Task: estimate the PBE segregation energy in McLean's isotherm result for Cu–0.12 at.% Zr alloy (130 nm grain size, Σ5(310) GBs).
Answer: solute concentration in the bulk of the grains 0.032 at%

Task: estimate the PBE segregation energy in McLean's isotherm result for Ag with 0.12% Bi, 80 nm grains and Σ5(100) twist boundaries.
Answer: solute concentration in the bulk of the grains 0.109 at%

Q: What does PBE segregation energy in McLean's isotherm give for Cu–0.088 at.% Zr alloy (150 nm grain size, Σ5(310) GBs)?
A: The solute concentration in the bulk of the grains is 0.011 at%.

Q: What does PBE segregation energy in McLean's isotherm give for Al–0.23 at.% Ca alloy (45 nm grain size, Σ5(310) GBs)?
A: The solute concentration in the bulk of the grains is 0.000 at%.

Task: estimate the PBE segregation energy in McLean's isotherm result for Cu–0.15 at.% Zr alloy (160 nm grain size, Σ5(310) GBs).
Answer: solute concentration in the bulk of the grains 0.078 at%

Task: estimate the VASP (PBEsol) with Borisov's relation result for Cu–0.165 at.% Zr alloy (75 nm grain size, Σ5(310) GBs).
Answer: solute concentration in the bulk of the grains 0.015 at% and E_segr -1.75 eV